Calculated properties

At the r2SCAN level, Mg₆CrS₈ (Fm3̄m) shows a minimum Cr–S interatomic distance of 2.43 Å and a minimum Mg–S interatomic distance of 2.58 Å.
At the r2SCAN level, Ba₄AgAu₃ (Pmm2) shows a minimum Ag–Au interatomic distance of 3.03 Å, a nearest-neighbour Au–Au distance of 3.14 Å and a minimum Ba–Au interatomic distance of 3.41 Å.
At the r2SCAN level, YPd4Au7 (P-1) shows a minimum Pd–Au interatomic distance of 2.82 Å, a nearest-neighbour Au–Au distance of 2.84 Å and a minimum Y–Pd interatomic distance of 2.87 Å.
At the r2SCAN level, Ca2LaAg2Al7 (R-3m) shows a minimum Ag–Al interatomic distance of 2.71 Å, a nearest-neighbour Al–Al distance of 2.76 Å, a minimum Ca–Al interatomic distance of 3.25 Å and a minimum La–Ag interatomic distance of 3.25 Å.
According to r2SCAN, La3Pd2Zn2Ge4 (Immm) has a minimum Pd–Ge interatomic distance of 2.49 Å, a minimum Zn–Ge interatomic distance of 2.57 Å, a minimum La–Pd interatomic distance of 3.24 Å and a minimum La–Ge interatomic distance of 3.25 Å.
According to r2SCAN+U+rVV10, Rb₃Ag₂NiCl₉ (P3̄m1) has a minimum Ni–Cl interatomic distance of 2.39 Å, a minimum Ag–Cl interatomic distance of 2.52 Å and a minimum Rb–Cl interatomic distance of 3.50 Å.
According to r2SCAN+rVV10, C₁₆H₁₅NO₄S (P1̄) has a minimum H–O interatomic distance of 0.98 Å, a minimum H–N interatomic distance of 1.03 Å, a minimum C–H interatomic distance of 1.08 Å, a minimum C–O interatomic distance of 1.23 Å, a nearest-neighbour C–C distance of 1.38 Å and a minimum O–S interatomic distance of 1.51 Å.
At the r2SCAN level, ScRuAs (Ima2) shows a minimum Ru–As interatomic distance of 2.49 Å and a minimum Sc–As interatomic distance of 2.70 Å.
According to r2SCAN, Sc8Te (P-62m) has a minimum Sc–Te interatomic distance of 2.96 Å and a nearest-neighbour Sc–Sc distance of 3.08 Å.
At the r2SCAN+rVV10 level, Na3InPa2Te6 (C2/m) shows a minimum Pa–Te interatomic distance of 2.94 Å, a minimum Na–Te interatomic distance of 3.17 Å and a minimum In–Te interatomic distance of 3.28 Å.
At the r2SCAN+rVV10 level, HgC₁₂N₆H₈Cl₂ (P1̄) shows a minimum C–H interatomic distance of 1.08 Å, a nearest-neighbour N–N distance of 1.30 Å, a minimum C–N interatomic distance of 1.33 Å and a minimum Hg–Cl interatomic distance of 2.41 Å.
According to r2SCAN+U, MnVO(PO₄) (P1̄) has a minimum P–O interatomic distance of 1.53 Å, a minimum V–O interatomic distance of 1.94 Å and a minimum Mn–O interatomic distance of 2.04 Å.
According to r2SCAN, CaCuSn (Imm2) has a minimum Cu–Sn interatomic distance of 2.65 Å, a minimum Ca–Cu interatomic distance of 3.10 Å and a minimum Ca–Sn interatomic distance of 3.17 Å.
According to r2SCAN, VMn₂Zn (P4/mmm) has a minimum V–Mn interatomic distance of 2.63 Å and a minimum Mn–Zn interatomic distance of 2.65 Å.
At the r2SCAN level, NaSiP (Cmcm) shows a minimum Si–P interatomic distance of 2.26 Å and a minimum Na–P interatomic distance of 2.90 Å.
According to r2SCAN, K₂Sb₄O₁₁ (C2/m) has a minimum Sb–O interatomic distance of 1.91 Å and a minimum K–O interatomic distance of 2.81 Å.
According to r2SCAN, Ca₇Rh₂Au₂ (Imm2) has a minimum Ca–Rh interatomic distance of 2.87 Å and a minimum Ca–Au interatomic distance of 3.01 Å.
According to r2SCAN+rVV10, Ba2La3S6 (C2/m) has a minimum La–S interatomic distance of 2.90 Å and a minimum Ba–S interatomic distance of 3.16 Å.
According to r2SCAN, Sr₃PbF₈ (I4/mmm) has a minimum Sr–F interatomic distance of 2.51 Å and a minimum Pb–F interatomic distance of 2.55 Å.
At the r2SCAN level, Cs(NH₃)NH₂ (Pnma) shows a minimum N–H interatomic distance of 1.02 Å and a minimum Cs–N interatomic distance of 3.02 Å.
According to r2SCAN+rVV10, TlPbPuBr6 (P-31c) has a minimum Pu–Br interatomic distance of 2.88 Å, a minimum Pb–Br interatomic distance of 3.02 Å and a minimum Tl–Br interatomic distance of 3.27 Å.
According to r2SCAN, ZrV₃S₆ (P6₃22) has a minimum V–S interatomic distance of 2.41 Å and a minimum Zr–S interatomic distance of 2.55 Å.
According to r2SCAN, MnGa2TeS3 (P1) has a minimum Ga–S interatomic distance of 2.29 Å, a minimum Mn–S interatomic distance of 2.42 Å and a minimum Ga–Te interatomic distance of 2.59 Å.
At the r2SCAN level, Ti₅WMn₆ (Cmmm) shows a minimum W–Mn interatomic distance of 2.56 Å and a minimum Ti–Mn interatomic distance of 2.57 Å.
At the r2SCAN+rVV10 level, La₈Ge₃Te₄S (R3̄m) shows a minimum La–Ge interatomic distance of 3.05 Å, a minimum La–S interatomic distance of 3.07 Å and a minimum La–Te interatomic distance of 3.27 Å.
According to r2SCAN, MnZn₃ (I4/mmm) has a nearest-neighbour Zn–Zn distance of 2.65 Å and a minimum Mn–Zn interatomic distance of 2.66 Å.
According to r2SCAN+rVV10, Tl₈Br₃Cl₄ (C2/m) has a minimum Tl–Cl interatomic distance of 3.14 Å and a minimum Tl–Br interatomic distance of 3.20 Å.
According to r2SCAN, Na₄BiSc₃S₈ (R3̄m) has a minimum Sc–S interatomic distance of 2.62 Å, a minimum Bi–S interatomic distance of 2.76 Å and a minimum Na–S interatomic distance of 2.79 Å.
According to r2SCAN, Zr₂Rh₂Ge (C2/c) has a minimum Rh–Ge interatomic distance of 2.53 Å and a minimum Zr–Rh interatomic distance of 2.72 Å.
According to r2SCAN+rVV10, CePaSe₃ (Pnma) has a minimum Pa–Se interatomic distance of 2.92 Å and a minimum Ce–Se interatomic distance of 2.97 Å.
According to r2SCAN+rVV10, ordered Sr₀.₅Ca₁.₅Pd (C2/m) has a nearest-neighbour Pd–Pd distance of 2.82 Å, a minimum Ca–Pd interatomic distance of 2.91 Å and a minimum Sr–Pd interatomic distance of 3.08 Å.
At the r2SCAN+U level, MgAl₂VO₆ (P1) shows a minimum V–O interatomic distance of 1.81 Å, a minimum Al–O interatomic distance of 1.84 Å and a minimum Mg–O interatomic distance of 1.99 Å.